formula, space group, method, maximum atom-resolved spin moment [Bohr magnetons]
KCr5Se8, "C2/m, #12", optPBE-vdW, 2.989